GGA-PBEsol predicts that Ca2MgNBi in #123 (remark: without LO-TO splitting) has a maximum zone-center phonon frequency (no LO-TO splitting) of 411 cm^-1.
MEAM (force field) predicts that MoPt2-type VPt2 ((010) in-plane biaxial strain of -1.5%) (remark: without LO-TO splitting) has a maximum zone-center phonon frequency (no LO-TO splitting) of 268 cm^-1.
GGA-PBEsol gives CaCuAl4Ge2 in #166 (remark: without LO-TO splitting) a maximum zone-center phonon frequency (no LO-TO splitting) of 310 cm^-1.
PET-MAD-S 1.6 (machine-learned potential) gives Na2Cu2SeTe in #187 (remark: without LO-TO splitting) a maximum zone-center phonon frequency (no LO-TO splitting) of 232 cm^-1.
HSE06 predicts that Rh4Ni in I4/m (at 2.5 GPa) (remark: without LO-TO splitting) has a maximum zone-center phonon frequency (no LO-TO splitting) of 227 cm^-1.
PET-OMat-S (machine-learned potential) gives eta-AuSn4 in #68 (+0.8% [001] uniaxial strain) (remark: without LO-TO splitting) a maximum zone-center phonon frequency (no LO-TO splitting) of 128 cm^-1.
GGA-PBEsol gives Ti3HfC3N in #38 (remark: without LO-TO splitting) a maximum zone-center phonon frequency (no LO-TO splitting) of 754 cm^-1.
GGA-PBEsol predicts that NbTi2CN2 in #38 (remark: without LO-TO splitting) has a maximum zone-center phonon frequency (no LO-TO splitting) of 562 cm^-1.